Calculated properties

r2SCAN ΔSCF on HSE06 geometries gives a Si atom (bonded to 3 C at 1.98 to 2.00 Å; 0.0 Å from the defect's centre; 0.5 Å into the 4H-SiC from the interface at the Si face (0001) of 4H-SiC) at a Si dangling bond (backed by three C) (charge -1; 0.5 Å into the 4H-SiC from the interface at the Si face (0001) of 4H-SiC) in a stack of model 2 of a 4H-SiC slab with SiO2-covered polar surfaces (remark: atoms' shifts narrowly missed their lab check; one small model of the interface; the frozen core made Si's shifts 12% too large in test molecules) an EB(Si 2p) − ⟨EB⟩(Si 2p inside defect-free 4H-SiC) of -2.25 eV.
DFT (r2SCAN) predicts that the Σ75 (7-51)[11-2] symmetric tilt grain boundary in fcc Ag (remark: a lower structure may exist) has a distance from the centre of the largest interstitial void to the nearest atomic nucleus of 2.04 Å.
rev-vdW-DF2 predicts that an ordered monolayer of the silanetriol C2H8O3Si (O-H* + R-Si(OH)3 → O-Si(OH)2R* + H2O, R = ethyl) on (0001) face of beta-Si3N4 covered with 6.0 OH and 6.0 NH per nm² (2 molecules per nm², 1 per cell) (remark: this kind of calculation missed its lab check; such changes were mostly too negative; the silanes aren't cross-linked) has a ΔWF upon coating (vacuum-level offset, band bending not included) of -0.82 eV.
LAK on r2SCAN geometries gives an O atom (bonded to 1 In and 2 Ga; 3.25 Å from the defect) at interstitial H (charge -1; as a hydroxyl; nearest metals Zn at 2.5 Å, In at 2.7 Å, In at 2.7 Å, In at 2.9 Å and Ga at 3.1 Å) in amorphous mixed oxide of indium, gallium and zinc in the atomic proportions 4:2:3 (remark: such values missed their lab check; a learned potential made the glass; it may ionize in a larger cell; metals trap two of the electrons, and in HSE06 such forms are almost never as stable as charge +1) a ¹⁷O quadrupole coupling constant (C_Q) of 5.13 MHz.
harmonic transition-state theory on rev-vdW-DF2 predicts that the reaction SiHN(C(CH3)(NCH3))(CH3)* → Me-amd* + SiH* on Si-terminated MnP-type RhSi(011) (axes b < a < c) (Me-amd: N,N'-dimethylacetamidinate) (remark: this method missed its lab check on barriers; the saddle has no imaginary mode on a rigid slab) has a log10 of the rate constant of the forward reaction in s⁻¹ at 200 °C of 5.0, a log10 of the rate constant of the forward reaction in s⁻¹ at 300 °C of 6.3, a log10 of the rate constant of the forward reaction in s⁻¹ at 400 °C of 7.2 and a common logarithm of the rate constant of the back reaction in s⁻¹ per site, at 300 °C and unit coverages of 8.9.
r2SCAN with semicore states gives an In atom (bonded to 6 O at 2.14 to 2.28 Å) in amorphous In-Ga-Zn oxide (In:Ga:Zn = 3:1:1) (defect-free, quenched sample 2) (remark: such values missed their lab check, which had only other elements; a learned potential made the glass) a ¹¹⁵In quadrupole coupling C_Q (eQV_zz/h) of -194 MHz.
r2SCAN+rVV10 on rev-vdW-DF2 geometries gives an ordered monolayer of the amine C8H19N (R-NH2 → RNH2*, R = octyl) on bare Cu2O(111) (3.23 molecules per nm², 1 per cell) (remark: this kind of calculation missed its lab check; such changes were mostly too negative; a non-stoichiometric surface may be more stable; includes a rearrangement of the surface) a ΔWF upon coating (vacuum-level offset, band bending not included) of -2.51 eV.
BEEF-vdW on rev-vdW-DF2 geometries predicts that an ordered monolayer of the thiol C18H38S (R-SH → RS* + H*, R = octadecyl, H* on a surface anion) on bare wurtzite ZnO(10-10) (2.98 molecules per nm², 1 per cell) (remark: this kind of calculation missed its lab check; such changes were mostly too negative) has a ΔWF upon coating (vacuum-level offset, band bending not included) of -1.09 eV.